DFT results

hexagonal Ag1 Al1 Ga1 Hg1 O4 (P-6m2, hexagonal) (superlattice with 2/2 periodicity) was studied in SevenNet-l3i5 (machine-learned potential), where its arithmetic mean of the Voigt and Reuss shear moduli equals 40.61 GPa, its VRH Young's modulus equals 110.2 GPa, its C11 equals 229.1 GPa, its C12 equals 91.94 GPa, its C13 equals 52.30 GPa and its C33 equals 307.0 GPa.